Compound	Symmetry	Case	Functional	Remark	Computed band gap [eV]	experimental value
Ag6Cu3In2	C2/m	-	GGA-PBEsol	-	0.00	-
silver metavanadate	C2/m	in the AgTaO3 lattice	HSE	-	2.74	-
Co3Ge3PdSi	Cm	under biaxial strain of -1.6% in the (100) plane	r²SCAN	-	0.00	-
Ag2RaSe4Si	I222	-	r²SCAN	-	0.94	-
S4SnTi	P-4m2	-	HSE	-	1.21	-
As5GaSe6Te3	P3m1	under biaxial strain of +3% in the (0001) plane	B3LYP	-	1.01	-
LaSc3As4Se4	Pm	+1.5% biaxial strain in the (010) plane	GW (G0W0 from r2SCAN)	-	0.41	-
CSi3	Pmmn	-	HSEsol	-	0.00	-
tetragonal CuO2Sr	-	at 4 GPa	optB88-vdW	-	0.00	CuO2Sr (phase not stated) at ambient pressure: optical gap = 1.8 eV (charge-transfer gap)
MoNbSe6W	Cm	at 3 GPa	GFN1-xTB (tight binding)	-	0.00	-
silicon monosulfide	C2/m	-	HSE	-	0.89	-
Cd2HgMgTe4	Cm	-	LDA	-	0.65	-
MoSSe3Ti	Pm	-	vdW-DF2	-	0.00	-
C8H20AuF6N4P	C2/m	at 1 GPa	HSE06+D3	-	4.72	-
LuTaO4	Cmc21	+3% uniaxial strain along [001], other dimensions held	HSE	-	5.03	-
B2PbSnTi4	P2/m	in the Ti4C2SnPb lattice	HSE	-	0.00	-
boron antimonide	P4_2/mnm	-	r²SCAN	-	0.79	-
CuGe2MnSr	C2	-	HSEsol	not the ground state	0.00	-
SiSeO	P31	-	HSE	-	3.67	-
Ni3Pb	Pm-3m	in the Pd3Pb lattice	HSE	-	0.00	-
BiSb3Se3	R-3m	in the BiSb3Te3 lattice	HISS	-	0.00	-
AlBaFTe2	P4/mmm	-	HSE	-	0.00	-
C22H12Se4	P-1	-	HSE06+D3(BJ)	-	2.20	-
Pb8S5SeTe2	P2/m	-	r2SCAN50	-	2.49	-